DFT results

formula & case & functional & remark & result \\
\hline
amorphous In-Ga oxide (In:Ga = 2:1) & In atom (bonded to 6 O; to 7 O without the defect; 3.15 Å from the defect) at interstitial H (charge -1; as a hydroxyl; nearest metals Ga at 2.4 Å, In at 2.6 Å, Ga at 2.8 Å, In at 3.0 Å and In at 3.1 Å) & LAK on r2SCAN geometries & such values missed their lab check, which had only other elements; a learned potential made the glass; metals trap two of the electrons, and in HSE06 such forms are almost never as stable as charge +1 & indium-115 quadrupolar coupling C_Q 310 MHz \\
amorphous InGaZnO$_{4}$ quenched at 3 K/ps & In atom (bonded to 6 O; 3.44 Å from the defect) at an O vacancy with one H 2.3 Å away (charge -1; as H on metal; the missing O was bonded to 2 In and 1 Ga; the metals nearest to the vacant site are Ga at 1.4 Å, In at 1.8 Å, In at 2.2 Å, Ga at 3.3 Å and Zn at 3.5 Å) & LAK on r2SCAN geometries & such values missed their lab check, which had only other elements; a learned potential made the glass; metals trap two of the electrons, and in HSE06 such forms are almost never as stable as charge +1 & indium-115 quadrupolar coupling C_Q 134 MHz \\
a-InGaZnO (In:Ga:Zn = 2:3:1) & In atom (bonded to 5 O; 3.05 Å from the defect) at an O vacancy with one H 2.9 Å away (charge -1; as H on metal; the missing O was bonded to 1 In and 2 Ga; the metals nearest to the vacant site are Ga at 1.4 Å, Ga at 1.6 Å, In at 2.2 Å, Ga at 2.8 Å and Ga at 3.5 Å) & HSE06 on r2SCAN geometries & such values missed their lab check, which had only other elements; a learned potential made the glass; metals trap two of the electrons, and in HSE06 such forms are almost never as stable as charge +1; the sign means little, as η is near 1 & indium-115 quadrupolar coupling C_Q -159 MHz \\
amorphous ternary oxide containing indium and zinc in a mole ratio of 2 to 1 & In atom (bonded to 5 O; to 6 O without the defect; 2.46 Å from the defect) at an O vacancy holding one H (charge -1; as H on metal; the missing O was bonded to 4 In; nearest metals In at 2.0 Å, In at 2.2 Å, In at 2.3 Å, In at 2.6 Å and Zn at 3.5 Å) & r2SCAN & such values missed their lab check, which had only other elements; a learned potential made the glass; it may ionize in a larger cell; metals trap two of the electrons, and in HSE06 such forms are almost never as stable as charge +1 & indium-115 quadrupolar coupling C_Q -115 MHz; quadrupolar asymmetry 0.69 \\
a-InGaZnO (In:Ga:Zn = 5:1:3) & In atom (bonded to 6 O; 2.63 Å from the defect) at interstitial H (charge +1; as a hydroxyl; nearest metals In at 2.6 Å, In at 2.6 Å, In at 2.7 Å, In at 2.7 Å and In at 2.8 Å) & HSE06 on r2SCAN geometries & such values missed their lab check, which had only other elements; a learned potential made the glass & indium-115 quadrupolar coupling C_Q -190 MHz \\
amorphous ternary oxide containing indium and zinc in a mole ratio of 1 to 1 & In atom (bonded to 6 O; 3.92 Å from the defect) at interstitial H (charge -1; as H on metal; nearest metals In at 1.9 Å, In at 2.0 Å, In at 2.6 Å, In at 3.2 Å and In at 3.5 Å) & r2SCAN & such values missed their lab check, which had only other elements; a learned potential made the glass; usually not the lowest form at this charge; the sign means little, as η is near 1 & indium-115 quadrupolar coupling C_Q -80 MHz; quadrupolar asymmetry 0.91 \\
amorphous In-Zn oxide (In:Zn = 1:5) & In atom (bonded to 4 O; 3.69 Å from the defect) at an O vacancy holding one H (charge +1; as H on metal; the missing O was bonded to 2 In and 2 Zn; nearest metals Zn at 1.9 Å, In at 2.2 Å, In at 2.4 Å, Zn at 2.7 Å and Zn at 3.6 Å) & LAK on r2SCAN geometries & such values missed their lab check, which had only other elements; a learned potential made the glass & indium-115 quadrupolar coupling C_Q -215 MHz \\
a-InGaZnO (In:Ga:Zn = 3:1:2) & In atom (bonded to 6 O; 3.90 Å from the defect) at interstitial H (charge +1; as a hydroxyl; nearest metals Zn at 2.5 Å, In at 2.5 Å, In at 2.8 Å, In at 2.9 Å and Ga at 2.9 Å) & r2SCAN & such values missed their lab check, which had only other elements; a learned potential made the glass & indium-115 quadrupolar coupling C_Q -131 MHz; quadrupolar asymmetry 0.89 \\